Simulation summary

## CO on W(110) with one threefold-hollow O per two surface W atoms in a (2×1) arrangement, associative (non-dissociative) adsorption at 0.88 nm⁻²
r2SCAN+rVV10 results
remark: not checked against measurements
adsorption energy (negative if bound): -1.49 eV

## dissociative electron attachment to gas-phase TaF2Cl2 yielding TaFCl2⁻ + F
CCSD(T)//ωB97X-D3(BJ) results
remark: not checked against measurements
thermochemical threshold energy at 0 K: 4.52 eV

## aqueous cleavage of the B-O bond of [BF3-OH]⁻ by HF with H3O⁺, microsolvated by 3 additional H2O, c(preassociated etchant) = 1 mol/L, direct path without an adduct
r2SCAN-D4/SMD//B3LYP-D4 results
remark: this method missed its lab check; the change with temperature is unreliable
log10 of the Eyring rate per bond in s⁻¹ (80 °C, 1 mol/L of preassociated etchant): 0.3

## amorphous multicomponent oxide with In, Ga and Zn cations in a mole ratio of 1:3:2, Ga atom (bonded to 5 O at 1.86 to 2.02 Å), quenched, defect-free, sample ID 3
LAK on r2SCAN geometries results
remark: such values missed their lab check; a learned potential made the glass
quadrupole coupling C_Q of ⁷¹Ga: 23.2 MHz

## the gas-phase dissociative electron attachment e⁻ + AlF3(SMe2) → AlF2(SMe2)⁻ (as loosely held pieces) + F
CCSD(T)//ωB97X-D3(BJ) results
remark: not checked against measurements
thermochemical threshold energy at 0 K: 5.62 eV

## Ti + Mn system (two neutral atoms in free space), collision: head-on, energy: CM frame, electronic state: lowest found
scalar-relativistic MP2 results
remark: not checked against measurements
distance of closest approach (at 100 eV): 0.870 Å
distance of closest approach (at 300 eV): 0.687 Å
distance of closest approach (at 1000 eV): 0.504 Å
distance of closest approach (at 3000 eV): 0.3377 Å

## Re in P63/mmc, I1 stacking fault on (0001), 3% tensile strain normal to the plane, including the work done against the constant normal stress
LDA on r2SCAN geometries results
remark: not checked against measurements
fault energy: 81.1 mJ/m²

## complexation reaction [NbO(O2)(OH)(H2O)3] + H2O2 ⇌ [Nb(O2)2(OH)(H2O)3] + H2O in aqueous medium, ligand, in any protonation state: peroxide
r2SCAN-D4/SMD//B3LYP-D4 with 12 explicit outer waters results
remark: not checked against measurements, and ωB97M-V/SMD's mean absolute error on binding constants is 1.8 log units
log10 of the equilibrium constant at 25 °C: 6.3

## gas-phase reaction Ta(vinyl)F4 → TaHF4 + C2H2
CCSD(T)//PBE0-D3(BJ) results
remark: not checked against measurements
reaction enthalpy at 298 K: 189.1 kJ/mol

## hcp Os, (10-10)-oriented single crystal, current direction [-12-10], completely diffuse boundary scattering at the surfaces
r2SCAN + a Boltzmann size-effect model results
remark: not checked against measurements
square-wire resistivity at 295 K (5 nm wide): 17.2 μΩ cm
square-wire resistivity at 295 K (10 nm wide): 13.0 μΩ cm
square-wire resistivity at 295 K (20 nm wide): 10.7 μΩ cm

## N occupying the oxygen site in amorphous 3:1:2 In-Ga-Zn oxide, at an O site originally bonded to Zn at 1.94 Å, Ga at 1.95 Å, Zn at 2.06 Å, In at 2.24 Å, Fermi level at the conduction band minimum, against ½N2 and ½O2
r2SCAN meta-GGA results
remark: a learned potential made the glass; not checked against measurements, and a related check on crystals missed; a single hole may be bound too weakly; one site in one model; may include the glass's own relaxation
formation energy (charge 0): 4.46 eV

## aminated monoclinic HfO2(001), with 3.8 bridging NH2 and 3.8 bridging OH per nm², C atom (bonded to 3 H and C) of intact adsorbed acetic acid, coverage 0.95 per nm²
PBEsol ΔSCF on r2SCAN+rVV10 geometries results
remark: its lab check passed, but had no case like this; the surface is metastable, as it has a lower form; at best metastable, as a reacted form is lower; a bond of the surface opens
core-level C 1s binding energy (from the vacuum level of the adsorbate-free surface, calibrated to one measured line): 289.67 eV

## gas-phase reaction MoOF4 + SiF(OH)(OSiH3)2 → MoO(OSiF(OSiH3)2)F3 + HF, second reactant: a molecular model of a silanol beside a fluoride; surface modeled: silica
r2SCAN-D4//ωB97X-D3(BJ) (ωB97X-V for some structures) results
remark: not checked against measurements
activation enthalpy at 298 K (from separated reactants, singlet path): 7.1 kJ/mol

## Rh in Fm-3m, Co_Rh at the (111) intrinsic stacking fault
r2SCAN meta-GGA results
remark: this method missed its lab check; this method probably overstates the magnetism
change in the fault energy per 1% of sites (estimated for a dilute random solution): -8.8 mJ/m²

## clean CoSi2(111) with the surface stacking sequence Si/Co/Si, C atom (in C2H3O; bonded to 3 H and C) of reacted acetic acid (split into C2H3O (on Co and Si) and OH (on Si)), adsorbed at an areal density of 0.91/nm²
r2SCAN+rVV10 results
remark: other products may be lower
shortest bond length C-H: 1.09 Å
longest bond length C-H: 1.10 Å
bond length C-C: 1.49 Å
height above the adsorbate-free surface's top heavy atom: 2.6 Å

## A15 Zr3Au in Pm-3n, r2SCAN structure
GGA-PBEsol results
mean Fermi velocity: 3.67 ×10⁵ m/s

## amorphous indium-gallium oxide (1:1 In:Ga), In atom (neighbours O at 2.07, 2.13, 2.13 and 2.18 Å; nearest metal Ga at 2.95 Å; 1.92 Å from the defect) at an O vacancy (charge +1; the missing O was bonded to 2 In and 1 Ga; nearest metals Ga at 1.7 Å, In at 1.9 Å, In at 2.7 Å, Ga at 3.1 Å and Ga at 3.2 Å)
LAK on r2SCAN geometries results
remark: not checked against measurements; a learned potential made the glass; the isotropic part lacks core polarization; this form is never the stable one in HSE06
isotropic ¹¹⁵In hyperfine coupling: 1232 MHz
principal ¹¹⁵In hyperfine value (smallest in size): 1173 MHz
principal ¹¹⁵In hyperfine value (middle in size): 1173 MHz
principal ¹¹⁵In hyperfine value (largest in size): 1351 MHz

## the gas-phase reaction InH2(CF3) → InH + CHF3
transition-state theory on ωB97M(2)//PBE0-D3(BJ) results
remark: not checked against measurements
log10 of the high-pressure rate constant in s⁻¹ (200 °C): -12.4
log10 of the high-pressure rate constant in s⁻¹ (300 °C): -7.9
log10 of the high-pressure rate constant in s⁻¹ (400 °C): -4.7

## ZnO in P63mc, substitutional Al solute on the Zn site at the (0001) growth fault (I1), q = +1
r2SCAN meta-GGA results
Bader charge of Al (on the site nearest the fault plane): 2.56 e
distance from Al to its nearest atom (on the site nearest the fault plane): 1.793 Å
Bader charge of Al (far from the fault): 2.56 e
distance from Al to its nearest atom (far from the fault): 1.792 Å

## amorphous In-Zn oxide (In:Zn = 1:5), Zn atom (bonded to 4 O; 3.95 Å from the defect) at an O vacancy holding one H (charge -1; as H on metal; the missing O was bonded to 4 Zn; nearest metals Zn at 1.8 Å, Zn at 1.9 Å, Zn at 2.2 Å, Zn at 2.8 Å and Zn at 3.4 Å)
LAK on r2SCAN geometries results
remark: such values missed their lab check; a learned potential made the glass; it may ionize in a larger cell; metals trap two of the electrons, and in HSE06 such forms are almost never as stable as charge +1
quadrupole coupling C_Q of ⁶⁷Zn: -19.7 MHz

## a-HfO2/a-SiO2 stack, Si atom (bonded to 4 O at 1.59 to 1.71 Å; 2.3 Å from the defect's centre; 1.8 Å into the amorphous SiO2 from the interface) at interstitial H (charge +1; 2.3 Å into the amorphous SiO2 from the interface) in a stack
HSE06 hybrid DFT results
remark: one small model of the interface; includes a wider rearrangement of the stack; atoms move off their sites
intrinsic-atomic-orbital (IAO) charge of Si (ground state): 1.81 e

## HCl on clean β-Ga2O3(010), coverage 0.73 per nm², reacted: split into Cl (on Ga) and H (on O), 1 Cl-H bond opened
r2SCAN+rVV10 results
remark: not checked against measurements; the surface is metastable, as it has a lower form; other products may be lower
reactive adsorption energy from the gas (negative if exothermic): -2.92 eV

## TaN(10-11) surface reaction CH3CH2CH3* → CH3CH2CH2* + H* (ε phase, N-terminated slab)
RPBE//rev-vdW-DF2 results
remark: not checked against measurements
reaction energy (each species adsorbed separately): -0.59 eV

## aqueous reaction HF + H10O7Si5 (SMILES O[Si]1(O)O[SiH2]O[SiH2]O[SiH2]O[SiH2]O1) → SiF(OH)2(OSiH2OSiH2OSiH2OSiH2OH), solutes in molecular (undissociated) form, 1 M in pure water, implicit solvation only
LC-ωPBE-D3(BJ)/SMD//B3LYP-D4 results
remark: checked against only a few measurements; the continuum hydrates HF too weakly
Gibbs energy of reaction at 25 °C: -6.9 kJ/mol